NaF [Cmcm, No. 63] by DFT-HSE06 -> computed least direct gap 8.18 eV [measured: NaF (Fm-3m): band gap = 11.5 eV]